Simulation summary

| formula | symmetry | method | lowest spin-wave speed c_min [km/s] |
|---|---|---|---|
| Sr2YFe2AlO7 | Ima2 | r²SCAN | 5.6 |